Computed values

Crystal & Space group & Case & Method & Remark & Result \\
\hline
beta-Si$_3$N$_4$ (0001) (clean surface) & - & Zr atom (bonded to 4 Cl, and to 3 N of the surface) of intact adsorbed ZrCl4, coverage 0.67 per nm² & PBEsol ΔSCF on r2SCAN+rVV10 geometries & not checked against measurements; the surface is metastable, as it has a lower form; less sure, as electrons probably drifted into a level that the hole pulls down; less sure for a transition metal in a compound & core-level Zr 3d5/2 binding-energy shift (relative to Zr bonded to 4 Cl in gaseous ZrCl4) -1.79 eV \\
interstitial hydrogen just below the rhodium (111) surface & - & 1.8 H atoms/nm², most stable site 2.15 to 4.3 Å deep & rev-vdW-DF2 & - & height of H above the clean surface's top atoms -3.31 Å; distance from H to the nearest Rh 1.90 Å; Bader charge of H -0.06 e \\
Al$_2$La & Fd-3m & point defect $\mathrm{Cl_{La}}$ & r2SCAN + defect scattering theory & not checked against measurements & residual resistivity in the dilute limit 52.7 μΩ cm per at.% \\
Si$_4$O$_5$N$_2$ on (001) silicon & - & interstitial H (charge +1; at the interface; nearest its centre are H at 0.0 Å, N at 1.0 Å and O at 1.7 Å) in a stack & PBEsol on HSE06 geometries & atoms' shifts narrowly missed their lab check; one small model of the interface & initial-state N 1s binding-energy shift caused by the defect (one atom 2.8 Å from the defect's centre) 0.67 eV; initial-state O 1s binding-energy shift caused by the defect (one atom 2.8 Å from the defect's centre) 0.70 eV; initial-state Si 2p binding-energy shift caused by the defect (one atom 2.9 Å from the defect's centre) 0.46 eV; initial-state Si 2p binding-energy shift caused by the defect (one atom 3.1 Å from the defect's centre) 0.44 eV; initial-state O 1s binding-energy shift caused by the defect (one atom 3.1 Å from the defect's centre) 0.57 eV; initial-state Si 2p binding-energy shift caused by the defect (one atom 3.2 Å from the defect's centre) 0.58 eV \\